formula & system & theory & remark & result \\
\hline
bare Ru(0001) & reaction Ta(NMe2)5 → C10H29N5Ta* + H* (by C-H scission; Ta(NMe2)5 = pentakis(dimethylamido)tantalum) at a full inhibitor layer of butanethiol (bound by BuSH → C4H9S* + ½ H2; 5.7 per nm²), 1.57 nm² cell, gas at 10 Pa & transition-state theory on r2SCAN+rVV10 & not checked against measurements; a surface atom is drawn up, over an unknown barrier; from a constrained structure, not a true saddle; the final products' energy is unknown; with estimated vibrations & common logarithm of the net per-site reaction rate in s⁻¹ at 150 °C, competition from other reactions ignored -73.5; common logarithm of the net per-site reaction rate in s⁻¹ at 250 °C, competition from other reactions ignored -60.7; common logarithm of the net per-site reaction rate in s⁻¹ at 350 °C, competition from other reactions ignored -51.9 \\
bare Cu(111) & reaction Hf(OtBu)4 → Hf(OtBu)3* + OtBu* (Hf(OtBu)4 = tetrakis(tert-butoxo)hafnium) at a full inhibitor layer of aniline (bound by aniline → C6H6N* + ½ H2; 5.4 per nm²), less one molecule per cell,, 1.48 nm² cell, gas at 10 Pa & transition-state theory on rev-vdW-DF2//r2SCAN+rVV10 & not checked against measurements; a surface atom is drawn up, over an unknown barrier; from a constrained structure, not a true saddle; the final products' energy is unknown; the inhibitors move aside, over an unknown barrier; with estimated vibrations & common logarithm of the net per-site reaction rate in s⁻¹ at 150 °C, competition from other reactions ignored -45.0; common logarithm of the net per-site reaction rate in s⁻¹ at 250 °C, competition from other reactions ignored -37.3; common logarithm of the net per-site reaction rate in s⁻¹ at 350 °C, competition from other reactions ignored -32.0 \\
(0001) surface of β-Si$_{3}$N$_{4}$ with 6.0 OH and 6.0 NH groups per square nanometre & reaction O-H* + HfCpCl3 → O-HfCl3* + CpH (HfCpCl3 = trichloro(cyclopentadienyl)hafnium), 1.50 nm² surface unit cell, gas-phase pressure of 10 Pa & transition-state theory on HSE06-D3(BJ)//r2SCAN+rVV10 & r2SCAN+rVV10 missed its lab check on sticking probabilities; includes a surface proton's move; the slab has a lower form; with estimated vibrations & common logarithm of the net per-site reaction rate in s⁻¹ at 150 °C, competition from other reactions ignored -7.8; common logarithm of the net per-site reaction rate in s⁻¹ at 250 °C, competition from other reactions ignored -6.5; common logarithm of the net per-site reaction rate in s⁻¹ at 350 °C, competition from other reactions ignored -5.7; common logarithm of the net per-site reaction rate in s⁻¹ at 450 °C, competition from other reactions ignored -5.1 \\
amorphous SiO$_{2}$ with a methylated surface, used as a model of SiOCH, having 2.8 Si-CH$_{3}$ and 1.4 OH per square nanometer & reaction PhSH → SPh* + H* (by S-H scission, opening one of the surface's Si-O bonds; PhSH = benzenethiol), 1.45 nm² surface unit cell, gas-phase pressure of 10 Pa & transition-state theory on rev-vdW-DF2//r2SCAN+rVV10 & this method missed its lab check on sticking probabilities; one patch of a glass that a learned potential made; the saddle may be that of another motion; the slab may have a lower form; with estimated vibrations & common logarithm of the net per-site reaction rate in s⁻¹ at 150 °C, competition from other reactions ignored -18.4; common logarithm of the net per-site reaction rate in s⁻¹ at 250 °C, competition from other reactions ignored -15.1; common logarithm of the net per-site reaction rate in s⁻¹ at 350 °C, competition from other reactions ignored -12.9; common logarithm of the net per-site reaction rate in s⁻¹ at 450 °C, competition from other reactions ignored -11.2 \\
a-HfO$_{2}$ with an OH site density of 6.7 sites/nm² & reaction Hf(NMe2)4 → HfC8H24N4(H)* (in which the surface's O-H bond parts, with what it took from the surface in brackets; Hf(NMe2)4 = tetrakis(dimethylamido)hafnium) at a full inhibitor layer of bis(dimethylamino)dimethylsilane (bound by SiMe2(NMe2)2 + H* → SiC4H12N* + C2H7N; 1.7 per nm²), less one molecule per cell,, 1.19 nm² surface unit cell, gas-phase pressure of 10 Pa & transition-state theory on optB88-vdW//r2SCAN+rVV10 & not checked against measurements; one patch of a glass that a learned potential made; other bonds change too; the product can fall back, so it assumes a further step that takes 1 s; with estimated vibrations & common logarithm of the net per-site reaction rate in s⁻¹ at 150 °C, competition from other reactions ignored 4.1; common logarithm of the net per-site reaction rate in s⁻¹ at 250 °C, competition from other reactions ignored 4.1; common logarithm of the net per-site reaction rate in s⁻¹ at 350 °C, competition from other reactions ignored 3.9 \\
clean tungsten (110) surface & reaction [C5H4N]* + Mo(PhEt)2 → [C5H4N]Mo(PhEt)* + PhEt (Mo(PhEt)2 = bis(ethylbenzene)molybdenum) at a full inhibitor layer of pyridine (bound by pyridine → C5H4N* + ½ H2; 4.7 per nm²), less one molecule per cell,, 1.48 nm² surface unit cell, gas-phase pressure of 10 Pa & transition-state theory on optB88-vdW//r2SCAN+rVV10 & not checked against measurements; a spectator ligand has slipped on or left its metal; a structure isn't fully relaxed; from a constrained structure, not a true saddle; the top may be a constrained point on the way into the layer; with estimated vibrations & common logarithm of the net per-site reaction rate in s⁻¹ at 150 °C, competition from other reactions ignored -21.3; common logarithm of the net per-site reaction rate in s⁻¹ at 250 °C, competition from other reactions ignored -17.7; common logarithm of the net per-site reaction rate in s⁻¹ at 350 °C, competition from other reactions ignored -15.3 \\
a-Al$_{2}$O$_{3}$ with an OH site density of 7.2 sites/nm² & reaction O-H* + Mo(MeCp)(CO)2(NO) → O-Mo(CO)2(NO)* + MeCpH (Mo(MeCp)(CO)2(NO) = dicarbonyl(methylcyclopentadienyl)(nitrosyl)molybdenum) at a full inhibitor layer of (dimethylamino)trimethylsilane (bound by SiMe3(NMe2) + H* → SiC3H9* + C2H7N; 2.7 per nm²), less one molecule per cell,, 1.11 nm² surface unit cell, gas-phase pressure of 10 Pa & transition-state theory on ωB97M-V//r2SCAN+rVV10 & not checked against measurements; an unconfirmed saddle; one patch of a glass that a learned potential made; the slab has a lower form; with estimated vibrations & common logarithm of the net per-site reaction rate in s⁻¹ at 150 °C, competition from other reactions ignored -14.7; common logarithm of the net per-site reaction rate in s⁻¹ at 250 °C, competition from other reactions ignored -12.3; common logarithm of the net per-site reaction rate in s⁻¹ at 350 °C, competition from other reactions ignored -10.7 \\
clean TiN (100) facet & reaction [C4H9S]* + ZrCl4 → Cl* + [C4H9S]ZrCl3 at a full inhibitor layer of butanethiol (bound by BuSH → C4H9S* + ½ H2; 5.6 per nm²), 1.78 nm² surface unit cell, gas-phase pressure of 10 Pa & transition-state theory on rev-vdW-DF2//r2SCAN+rVV10 & not checked against measurements; from a constrained structure, not a true saddle; in the adsorbed product the ligand only bridges to the surface; other bonds change too; the reference layer relaxed to a lower form; the top may be a constrained point on the way into the layer; with estimated vibrations & common logarithm of the net per-site reaction rate in s⁻¹ at 150 °C, competition from other reactions ignored -32.8; common logarithm of the net per-site reaction rate in s⁻¹ at 250 °C, competition from other reactions ignored -26.6; common logarithm of the net per-site reaction rate in s⁻¹ at 350 °C, competition from other reactions ignored -22.3 \\
a-Ta$_{2}$O$_{5}$ with an OH site density of 4.7 sites/nm² & reaction Hf(NMe2)4 → HfC8H24N4(H2)* (in which the surface's O-H bond parts, with what it took from the surface in brackets; Hf(NMe2)4 = tetrakis(dimethylamido)hafnium) at a full inhibitor layer of trimethoxy(propyl)silane (bound by Si(nPr)(OMe)3 + H* → SiC5H13O2* + CH4O; 1.6 per nm²), 1.27 nm² surface unit cell, gas-phase pressure of 10 Pa & transition-state theory on rev-vdW-DF2//r2SCAN+rVV10 & not checked against measurements; from a constrained structure, not a true saddle; one patch of a glass that a learned potential made; the product can fall back, so it assumes a further step that takes 1 s; the slab has a lower form; the top may be a constrained point on the way into the layer; with estimated vibrations & common logarithm of the net per-site reaction rate in s⁻¹ at 150 °C, competition from other reactions ignored -14.7; common logarithm of the net per-site reaction rate in s⁻¹ at 250 °C, competition from other reactions ignored -15.7; common logarithm of the net per-site reaction rate in s⁻¹ at 350 °C, competition from other reactions ignored -16.4 \\